First-principles data

Crystal  Symmetry  System  Method  Unrelaxed cleavage energy at full separation [J/m^2]
Cu  #225  decohesion at a (111) layer of lead atoms substituting for copper, lead sheet concentration 4.52/nm², equivalent to 1 in every 4 primitive planar cells, neutral supercell, split at an interlayer distance of 2.06 Å  r²SCAN  1.993